transition-state theory on optB88-vdW//r2SCAN+rVV10 predicts that the reaction C4H9S* + H* → BuSH at a full inhibitor layer of butanethiol (bound by BuSH + OH* → C4H9S* + H2O; 5.8 per nm²) on hydroxylated hexagonal La₂O₃(0001) (10.0 OH/nm²) (surface cell area 1.20 nm²) (remark: r2SCAN+rVV10 missed its lab check on layers' densities and losses; the slab has a lower form; the surface has many forms, and lower ones may exist) has a forward Arrhenius activation energy at 250 °C of 0.55 eV, a 250 °C rate constant in the forward direction, as log10(k/s⁻¹) of 7.6, a log10 of the backward rate constant (s⁻¹) at 250 °C of 11.5, an Arrhenius activation energy for desorption of the gaseous product at 250 °C of 0.87 eV and a log10[k_des(product) (s⁻¹)] at 250 °C of 9.5.
transition-state theory on rev-vdW-DF2//r2SCAN+rVV10 predicts that the reaction C4H10N* → C4H9N + H* at a full inhibitor layer of butylamine (bound by BuNH2 → C4H10N* + ½ H2; 2.5 per nm²) on bare Ru(0001) (1.57 nm² cell) (remark: r2SCAN+rVV10 missed its lab check on layers' densities and losses) has a forward Arrhenius activation energy at 250 °C of 0.54 eV, a 250 °C rate constant in the forward direction, as log10(k/s⁻¹) of 8.4, a log10 of the backward rate constant (s⁻¹) at 250 °C of 6.4, an Arrhenius activation energy for desorption of the gaseous product at 250 °C of 1.51 eV and a log10[k_des(product) (s⁻¹)] at 250 °C of 4.7.
transition-state theory on r2SCAN+rVV10 gives the reaction C7H5O2* → C7H5O* + O* at a full inhibitor layer of benzoic acid (bound by PhCOOH → C7H5O2* + ½ H2; 5.4 per nm²) on clean Cu(111) (surface cell area 1.48 nm²) (remark: this method missed its lab check on layers' densities and losses; other bonds change too; with estimated vibrations) a forward Arrhenius activation energy at 250 °C of 2.30 eV, a common logarithm of the preexponential factor (in s⁻¹) of the forward rate constant at 250 °C of 13.2, a 250 °C rate constant in the forward direction, as log10(k/s⁻¹) of -9.0 and a base-10 logarithm of the per-site forward rate in s⁻¹ at 250 °C, assuming no reverse reaction of -9.0.
transition-state theory on rev-vdW-DF2//r2SCAN+rVV10 predicts that the reaction C3H9Si* → CH3* + C2H6Si* at a full inhibitor layer of chlorotrimethylsilane (bound by SiMe3Cl → SiC3H9* + Cl*; 2.0 per nm²) on clean W(110) (surface cell area 1.48 nm²) (remark: r2SCAN+rVV10 missed its lab check on layers' densities and losses; with estimated vibrations) has a forward Arrhenius activation energy at 250 °C of 0.66 eV, a 250 °C rate constant in the forward direction, as log10(k/s⁻¹) of 6.8 and a base-10 logarithm of the per-site forward rate in s⁻¹ at 250 °C, assuming no reverse reaction of 6.8.
transition-state theory on r2SCAN+rVV10 predicts that the reaction C2H5* → C2H4 + H* at a full inhibitor layer of iodoethane (bound by EtI → C2H5* + I*; 2.6 per nm²) on clean Mo(110) (surface cell area 1.54 nm²) (remark: this method missed its lab check on layers' densities and losses) has a forward Arrhenius activation energy at 250 °C of 0.22 eV, a common logarithm of the preexponential factor (in s⁻¹) of the forward rate constant at 250 °C of 13.2, a 250 °C rate constant in the forward direction, as log10(k/s⁻¹) of 11.1, a log10 of the backward rate constant (s⁻¹) at 250 °C of 10.4, an Arrhenius activation energy for desorption of the gaseous product at 250 °C of 1.19 eV and a log10 A (s⁻¹) for desorption of the gaseous product at 250 °C of 17.3.
transition-state theory on r2SCAN+rVV10 gives the reaction C4H9O3P* + H* → C4H10 + O3P* at a full inhibitor layer of butylphosphonic acid (bound by BuPO3H2 → PC4H10O3* + H*; 2.8 per nm²) on wurtzite CoO(0001) with 5.7 bridging OH per nm² (a model of cobalt's native oxide) (1.40 nm² cell) (remark: this method missed its lab check on layers' densities and losses; other bonds change too) a forward Arrhenius activation energy at 250 °C of 2.76 eV, a common logarithm of the preexponential factor (in s⁻¹) of the forward rate constant at 250 °C of 13.9 and a 250 °C rate constant in the forward direction, as log10(k/s⁻¹) of -12.7.
transition-state theory on rev-vdW-DF2//r2SCAN+rVV10 gives the reaction C8H17S* + H* → OctSH at a full inhibitor layer of 1-octanethiol (bound by OctSH + OH* → C8H17S* + H2O; 4.2 per nm²) on amorphous HfO₂ with 6.7 OH per 100 Å² of surface (surface cell area 1.19 nm²) (remark: r2SCAN+rVV10 missed its lab check on layers' densities and losses; one patch of a glass that a learned potential made) a forward Arrhenius activation energy at 250 °C of 0.48 eV, a 250 °C rate constant in the forward direction, as log10(k/s⁻¹) of 8.8, a log10 of the backward rate constant (s⁻¹) at 250 °C of 5.0, an Arrhenius activation energy for desorption of the gaseous product at 250 °C of 1.30 eV and a log10[k_des(product) (s⁻¹)] at 250 °C of 7.5.